DFT results

When the reaction O-H* + SiH3Cl → O-SiH3* + HCl on amorphous HfO2 with 6.7 OH/nm² (1.19 nm² cell, gas at 10 Pa) is calculated with transition-state theory on HSE06-D3(BJ)//r²SCAN+rVV10 (remark: r2SCAN+rVV10 missed its lab check on sticking probabilities; a lower path may exist; one patch of a glass that a learned potential made; other bonds change too), the log10(r_net / s⁻¹) per site at 150 °C, competing reactions neglected is -3.2, the log10(r_net / s⁻¹) per site at 250 °C, competing reactions neglected is -2.5, the log10(r_net / s⁻¹) per site at 350 °C, competing reactions neglected is -2.1 and the log10(r_net / s⁻¹) per site at 450 °C, competing reactions neglected is -1.7.